Calculated properties

[DFT-HSE06] AlN, point defect Y(Al), neutral: minimum principal value of the onsite force-constant tensor Φii of the yttrium atom = 20.0 eV/Å², middle eigenvalue of the on-site force-constant matrix of Y = 24.9 eV/Å², on-site IFC of Y (stiffest axis) = 24.9 eV/Å²
[RPBE] W, interstitial He diffusion, path: the lowest for long-range travel: E_mig = 0.06 eV
[DFT-PBEsol] SiO2 (P3121), α-quartz structure, in tension along [10-11], other stresses relaxed (remark: not checked against measurements; the indices depend on the axes' setting, which may be turned 180° about c from the usual one): engineering strain at the peak of the tensile stress–strain curve = 32.5 %
[LAK on r²SCAN geometries] reduced-density amorphous InGaZnO₄ (ρ = 5.53 g cm⁻³), O atom (bonded to 1 In, 1 Ga and 2 Zn at 1.83 to 2.49 Å), defect-free, quenched sample 6 (remark: such values missed their lab check; a learned potential made the glass): ¹⁷O quadrupolar coupling constant C_Q = 3.91 MHz
[HSE06-D3(BJ)//r²SCAN+rVV10 with a ωB97M-V cluster correction] Si(100)-(2×1), with one F on each dimer atom, etch step (*O)(*Si)(*SiF)SiF + F(g) → (*Si)(*SiF)SiF2 + *O• (F• breaking the Si-O back bond, from the Si side; O inserted in one of its back bonds), 1.18 nm² cell (remark: not checked against measurements; other bonds change too): reaction energy from the separated reactants to the product = -2.74 eV
[DFT-r2SCAN] β-Ga₂O₃, point defect As(O), on the O site with 3 Ga neighbours at a mean 1.91 Å, net spin 0 μB at charge +1 and 1 μB at charge 0, in a metastable form at charge +1 (remark: a lower electronic state was found; one charge is never the lowest (negative U); one vibration describes it poorly; the host also self-traps holes; such barriers missed their lab check, and real ones can be far lower): classical thermal barrier for hole capture from the 1D configuration-coordinate model, starting charge state 0 = 0.14 eV
[r²SCAN+rVV10] a free-standing (111) film of 5 cation layers cut from monoclinic (P21/c) HfO2, with 3 NH3 taken up on each face per 49 Å² cell (remark: not checked against measurements): surface energy per unit area (mean of both faces, relative to the crystal and free NH3 at 0 K) = 0.52 J m-2, relative energy (references: bulk monoclinic P21/c and free NH₃, 0 K) = 157.3 meV per cation, ΔE per adsorbed NH₃ with respect to the clean film (negative when adsorption is favored) = -1.225 eV
[transition-state theory on r²SCAN+rVV10] bare Ru(0001), reaction Ru(chd)(CO)3 → C9H7O3Ru* + H* (by C-H scission; Ru(chd)(CO)3 = tricarbonyl(1,3-cyclohexadiene)ruthenium) at a full inhibitor layer of butanethiol (bound by BuSH → C4H9S* + ½ H2; 5.7 per nm²), less one molecule per cell,, 1.57 nm² cell, gas at 10 Pa (remark: not checked against measurements; a product has no bond to the surface, and might desorb; an unconfirmed saddle; with estimated vibrations): log10 of the reverse rate constant in s⁻¹ at 250 °C = 8.7